Simulation summary

MgCdZn4O6 (space group C2/m)
functional: HSE06
theoretical bandgap energy: 2.54 eV

BaAg3In (space group I4mm), (100) surface, 10.0 Å film
functional: r2SCAN+SOC
theoretical bandgap energy: 0.00 eV

La3NiSn (space group P63/mmc), (10-10) surface, 6.4 Å film
functional: PBEsol
surface energy: 0.70 J/m2

Fe$_{4}$PtNi$_{3}$ (space group P4/mmm, no. 123), neutral vacancy on the iron sublattice (V$_\text{Fe}$), 32-atom supercell, elemental reference states
functional: PBEsol
defect formation enthalpy ΔH$_{f}$: 1.95 eV

YSc$_{4}$AlN$_{6}$ (space group Cm, no. 8), neutral vacancy on the scandium sublattice (V$_\text{Sc}$) (site 4 of 4), 24-atom supercell, elemental reference states
functional: optB86b-vdW
remark: doubtful: it includes the strain energy of another functional's geometry
defect formation enthalpy ΔH$_{f}$: 9.94 eV

Zr$_{2}$TaC$_{2}$N (space group P3m1, no. 156), silicon dopant on a carbon site (Si$_\text{C}$) (next to 3 Ta and 3 Zr), 1 in every 8 substituted
functional: SCAN+rVV10
remark: doubtful: it includes the strain energy of another functional's geometry
substitution energy: 3.28 eV

TiIrGe (010) (space group Pnma, no. 62), 3.9 Å thick film
functional: HSE06
work function φ: 4.53 eV

SrAu$_{2}$P (space group I$\bar{4}$m2, no. 119)
functional: r2SCAN
formation energy from the elements: -0.75 eV/atom